Simulation summary

crystal; space group; method; mean linear thermal expansion coefficient at room temperature from r2SCAN [ppm/°C]; average linear thermal expansion coefficient from 300 to 1000 K calculated with r2SCAN [ppm/°C]; average Grüneisen parameter at room temperature (r2SCAN); r2SCAN thermal pressure coefficient at room temperature [MPa/K]
PtTiO4; I41md, tetragonal; r2SCAN, quasi-harmonic to first order; 3.9; 5.2; 0.99; 2.77
YPd3Se4; Pm-3n, cubic; r2SCAN, quasi-harmonic to first order; 8.2; 8.6; 1.26; 2.36